Ru9Al (#187) / PBEsol+DMFT / long-time d-shell moment in the paramagnet (maximum over sites): 0.103 μ_B / max. d-shell μ_inst: 1.584 μ_B / quasi-particle mass in units of the bare band mass: 1.180